Vanadium at the niobium position in ZrNbTe4 [P-3m1] (1 out of 4) was studied in rVV10, where its unit-cell parameter a equals 3.878 Å, its unit-cell edge length c equals 13.52 Å, its average nearest-neighbor distance at the 6-coordinate dopant site equals 2.808 Å and its change in average atomic volume equals -0.077 %.
Within HSE06+BSE, a 2D sheet of BiSF [Pnma] (1 layer thick) is found to have a binding energy of the lowest zero-momentum exciton of 1.383 eV and an optical gap (lowest bright exciton) of 2.120 eV.
a (100)-oriented Ta5Co surface [C2/m] (19.2-Å-thick slab) was studied in PBEsol, where its work function equals 4.13 eV.
Within r²SCAN, germanium at the boron position (Ge_B) (next to 4 As) in B4PAs2Sb [R3m] (1 out of 16) is found to have a ΔE_sub of 2.27 eV.
Within GFN1-xTB (tight binding), rock-salt TiN [Fm-3m] is found to have an incompressibility of 235 GPa. In experiments on it, the bulk modulus is 277 GPa.
BaSr8MgLa2 [Imm2] was studied in r²SCAN, where its V/N equals 49.6 Å3/atom.
a (100)-oriented Ca2PdH4 surface [I4/mmm] (3.5-Å-thick slab) was studied in vdW-DF-cx, where its electron affinity equals 2.91 eV.
Within PET-OMat-S (machine-learned potential), LaRhSi2 [P21/m] (remark: without LO-TO splitting) is found to have a highest optical phonon frequency at Γ of 382 cm-1.
Within TASK, a neutral hydrogen interstitial (H_i) in PdCuTe4 [P2/m] (periodic cell with 24 atoms) is found to have an average DOS within approximately ±0.4 eV of the Fermi level of 0.464 states/eV per atom.
Mg2SnGe2O8 [C2/m] was studied in GW (G0W0 from r2SCAN), where its calculated band gap equals 5.37 eV.
Bismuth substituting for aluminum in Heusler NbRu$_{2}$Al (1 in 8) was studied in LDA, where its average DOS within approximately ±0.4 eV of the Fermi level equals 0.503 states/eV per atom.
a (110)-oriented HfNbIn surface [I4mm] (17.5-Å-thick slab) was studied in HSE06, where its work function equals 4.52 eV.
Arsenic at the molybdenum position (As_Mo) in hexagonal molybdenum ditelluride (1 out of 8) was studied in PET-OMat-S (machine-learned potential) (remark: doubtful: it includes the strain energy of another functional's geometry), where its ΔE_sub equals 2.66 eV.
Within PBEsol, LaOs2Cu2C [P4/mmm] is found to have an average DOS within approximately ±0.4 eV of the Fermi level of 0.700 states/eV per atom.
Within PET-OMAD-S (machine-learned potential), Mg6Ga2N [Fm-3m] is found to have an isotropic shear modulus μ (Hill approximation) of 31.50 GPa, a Young's modulus (Voigt–Reuss–Hill average) of 79.27 GPa, a C11 of 85.68 GPa, a C12 of 39.06 GPa, a C44 of 38.55 GPa and a ν_VRH of 0.258.
Ga5Al3As4Sb4 [Cm] was studied in HSE06, where its calculated largest E_g near the Fermi energy equals 0.763 eV and its calculated electronic gap between occupied and empty levels equals 0.763 eV.
The (010) surface of CsVCl6 [C2/m] (13.8 Å film) was studied in WC, where its electron affinity equals 6.05 eV.
Within r2SCAN+D3(BJ)-ATM, the (001) surface of Mg4YPt2 [P42/mnm] (11.1 Å film) (remark: doubtful: it includes the strain energy of another functional's geometry) is found to have a specific surface energy of 1.30 J/m^2.
Within r²SCAN, a neutral magnesium vacancy (V_Mg) (site 2 of 2) in Mg3Au12In [P4/mmm] (periodic cell with 32 atoms) is found to have an avg. 1NN radial relaxation around the defect (+ outward, − inward) of -0.039 Å and a largest displacement magnitude among host-lattice atoms of 0.097 Å.
Within r²SCAN, a neutral oxygen vacancy (V_O) (site 1 of 4) in iron phosphate [P-1] (36-atom supercell, referenced to the pure elements) is found to have a defect formation energy of 4.37 eV.
A neutral sulfur vacancy (V_S) (site 7 of 7) in Pb4Sn4S7Se [Pm] (32-atom supercell, referenced to the pure elements) was studied in SevenNet-l3i5 (machine-learned potential), where its defect formation energy equals 1.73 eV.
Within PBEsol, PdPtNi2Si2 [P21/m] is found to have a ΔE_f of -0.72 eV per atom.
Within HISS, the (100) surface of AuAg2Sn [I-4m2] (4.3 Å film) is found to have a calculated band gap of 0.00 eV.
Vanadium at the niobium position in Z phase (NbCrN) (x_V = 25%) was studied in MS2, where its average DOS within approximately ±0.4 eV of the Fermi level equals 0.426 states/eV per atom.
Within r²SCAN, CrW7B8 [C2] is found to have an average DOS within approximately ±0.4 eV of the Fermi level of 0.352 states/eV per atom and a CrB–WB mixing energy (I41/amd endmembers as reference) of 4.879 meV atom⁻¹.
Within GFN1-xTB (tight binding), ordered Sn0.125Ge0.75Si0.125 [Cm] is found to have an average DOS within approximately ±0.4 eV of the Fermi level of 0.080 states/eV per atom.
Within LDA, a neutral F vacancy (site 3 of 3) in ScInCrF6 [C2] (27-atom cell) is found to have a M_tot per cell of 13 μ_B and a max. atomic spin moment m_s of 4.559 μ_B.
The (101) surface of LaTaO4 [I41/a] (9.7 Å film) was studied in HSE06, where its calculated band gap equals 5.26 eV.
A neutral gallium-on-germanium antisite defect (Ga_Ge) in Sr4Ga3Ge [Pmm2] (periodic cell with 32 atoms) was studied in HSE06, where its average DOS within approximately ±0.4 eV of the Fermi level equals 0.533 states/eV per atom.
Within PBEsol, a film with its surfaces parallel to the (001) planes of cesium borohydride (thickness: approx. 14 Å, indexing: ordered cell, substitution: F for outermost H) is found to have an out-of-plane distance between the outermost atoms of 12.27 Å and a distance from a substituted site to the nearest host atom in the film of 1.424 Å.
FeRh4Si2 [R-3m] was studied in PBEsol, where its unit-cell parameter a equals 4.050 Å, its unit-cell edge length c equals 19.90 Å, its density equals 9.230 g/cm^3, its mean nearest-neighbour distance equals 2.432 Å and its minimum interatomic distance equals 2.394 Å.
A neutral silicon-on-gallium antisite defect (Si_Ga) in Ca2Ir2GaSi [P4mm] (24-atom supercell, referenced to the pure elements) was studied in PBEsol, where its defect formation energy equals -0.67 eV.